When a bismuth substitutional on mercury in montroydite (mercury monoxide) in No. 62 (x_Bi = 25%) is calculated with r2SCAN+D3(BJ), the lattice constant a is 7.127 Å, the lattice constant b is 4.694 Å and the lattice constant c is 3.766 Å. We ran r2SCAN on a molybdenum substitutional on titanium in MAX-phase Ti2GaC (1 of 16 replaced) and found that its lattice constant a is 3.067 Å, its lattice constant c is 13.30 Å, its mean distance from the doped site to its 3 nearest neighbours is 2.101 Å and its change in volume per atom is -0.498 %. When Ba4In2O in No. 141 is calculated with r2SCAN, the lattice constant a is 5.513 Å and the lattice constant c is 30.81 Å. We ran r2SCAN on an antimony substitutional on selenium in AgZn2AlSe4 in No. 121 (1 of 16 replaced) and found that its lattice constant a is 5.824 Å, its lattice constant c is 11.32 Å, its mean distance from the doped site to its 4 nearest neighbours is 2.614 Å and its change in volume per atom is 1.434 %. When Zn2Ga2Al3 in No. 12 is calculated with r2SCAN, the lattice constant a is 12.37 Å, the lattice constant b is 2.888 Å, the lattice constant c is 6.668 Å, the density is 5.234 g/cm³, the mean distance to the nearest neighbour is 2.742 Å and the β of the conventional cell is 110.7 °. We ran PBEsol on SnF3 in No. 15 and found that its lattice constant a is 10.26 Å, its lattice constant b is 5.398 Å and its lattice constant c is 10.41 Å. We ran PBEsol on a (100) film of Pr2Pt2In (with a thickness of about 8 Å) and found that its lattice constant a is 3.755 Å, its lattice constant b is 7.705 Å, its mean distance to the nearest neighbour is 2.857 Å and its height between the outermost atoms is 6.377 Å. When a sulfur substitutional on arsenic (site 2 of 2) in CaAs2 in No. 11 (1 of 16 replaced) is calculated with r2SCAN, the lattice constant a is 4.396 Å, the lattice constant b is 3.849 Å, the lattice constant c is 8.396 Å, the mean distance from the doped site to its 2 nearest neighbours is 2.607 Å and the change in volume per atom is -0.516 %.